We ran r²SCAN on rhombohedral AuBi2Cs3K2 in R-3m, No. 166 ([0001]–[11-20] shear strain: +3.6%) and found that its average nearest-neighbour interatomic distance is 3.377 angstrom, its shortest Cs nearest-neighbour distance is 3.715 angstrom and its distance from cesium to the furthest atom in its first coordination sphere is 4.623 angstrom.

When monoclinic Pt4S5Te3 in Pm, No. 6 ([100]–[010] shear strain: +1.5%) is calculated with r2SCAN+D3(BJ), the average nearest-neighbour interatomic distance is 2.463 angstrom, the shortest Te nearest-neighbour distance is 2.620 angstrom and the distance from tellurium to the furthest atom in its first coordination sphere is 2.647 angstrom.

When Mn2IrCo2PdGa2 in P-4m2 (+2.4% biaxial strain in the (001) plane, other dimensions held) is calculated with r²SCAN, the average nearest-neighbour interatomic distance is 2.607 angstrom, the shortest Pd nearest-neighbour distance is 2.621 angstrom and the distance from palladium to the furthest atom in its first coordination sphere is 2.625 angstrom.

We ran r²SCAN on orthorhombic Ga4Sb2SnTe in Fmm2, No. 42 ((001)-plane biaxial strain: +2.4%, cell clamped out of plane) and found that its average nearest-neighbour interatomic distance is 2.681 angstrom, its shortest Sn nearest-neighbour distance is 2.638 angstrom and its distance from tin to the furthest atom in its first coordination sphere is 2.647 angstrom.